LAK on r2SCAN geometries gives an O atom (bonded to 1 In, 1 Ga and 2 Zn; 2.74 Å from the defect) at an O vacancy (charge +2; the missing O was bonded to 2 In and 2 Ga; nearest metals Ga at 2.2 Å, In at 2.3 Å, Ga at 2.3 Å, In at 2.7 Å and Zn at 3.0 Å) in glassy InGaZnO4 (remark: such values missed their lab check; a learned potential made the glass; includes a lasting rearrangement of the glass) a ¹⁷O quadrupolar coupling constant C_Q of -2.91 MHz.